DFT results

## SrNiH6 [R-3m]
HSE results
formation enthalpy: -0.30 eV/atom

## ZnBeTe2 [#6], Pm atomic arrangement with 50% mixed pairs
AM05 results
remark: doubtful: it includes the strain energy of another functional's geometry
formation enthalpy: -0.34 eV/atom

## Pb3CdSe4 [#121]
HSE results
formation enthalpy: -0.46 eV/atom

## Ga2Mg5La [#71]
GGA-PBEsol results
formation enthalpy: -0.26 eV/atom

## Ni3Pt2Ge4 [#156]
r2SCAN+rVV10 results
formation enthalpy: -0.31 eV/atom

## In6PAs5 [C222]
r²SCAN results
formation enthalpy: -0.39 eV/atom

## Cu3MnTi4 [#123]
GGA-PBEsol results
formation enthalpy: -0.14 eV/atom

## AgNb2 [#69]
r²SCAN results
formation enthalpy: 0.09 eV/atom

## NbTaIn2O8 [#3]
DFT-LDA results
formation enthalpy: -2.69 eV/atom

## Ta3MoN2 [P3m1]
MS1 results
formation enthalpy: -0.53 eV/atom

## InFe5 [#65]
BEEF-vdW results
remark: doubtful: it includes the strain energy of another functional's geometry
formation enthalpy: 0.17 eV/atom

## Al2Ga2Lu [#139]
r²SCAN results
formation enthalpy: -0.34 eV/atom